## MgAu6Ge (I4/mmm)
r2SCAN results
formation energy from the elements: -0.12 eV/atom

## zinc phosphorus trisulfide (Zn2P2S6) (P-1, No. 2)
r²SCAN+rVV10 results
bulk elastic modulus: 27 GPa

## CsLiZnS2 (cesium lithium zinc sulfide) (I-4m2, No. 119)
r2SCAN results
mean Bader basin volume V_Bader of Cs: 35.0 Å^3
mean Bader basin volume V_Bader of Li: 3.3 Å^3
mean Bader basin volume V_Bader of Zn: 13.8 Å^3
mean Bader basin volume V_Bader of S: 31.9 Å^3

## C7H7Cl5Ru (P-1, No. 2)
r²SCAN+rVV10 results
valence-band hole effective mass at an angle of 17° to a: 5.4 m_0
effective mass of holes at an angle of 11° to [10−1]: 8.4 m_0

## YRh3In2 (P-3m1)
r2SCAN results
perceptual lightness L*: 75
a*: -2
b*: 2
CIELAB chroma C*: 3

## Cd3(SeO3)2Cl2 (C2/m, No. 12)
r2SCAN results
n(Cd 4d) per atom summed over filled states: 9.9
centre of gravity of the occupied Cd 4d states with respect to the top of the valence band: -6.48 eV
n(Se 4p) per atom summed over filled states: 2.1
centre of gravity of the occupied Se 4p states with respect to the top of the valence band: -4.67 eV
n(Cl 3p) per atom summed over filled states: 5.7
centre of gravity of the occupied Cl 3p states with respect to the top of the valence band: -1.59 eV

## Cs4BeH6 (Cm)
r²SCAN+rVV10 shifted to the HSE06 gap results
n (λ = 589 nm, E at 9° to c): 1.74
index of refraction for b-polarized light (589 nm): 1.75
refractive index at 589 nm nearly normal to the bc plane: 1.75

## Zr6RhAu (Pm-3)
r2SCAN results
mean net atomic charge of Zr from Bader analysis: 0.77 e
mean net atomic charge of Rh from Bader analysis: -2.31 e
mean net atomic charge of Au from Bader analysis: -2.33 e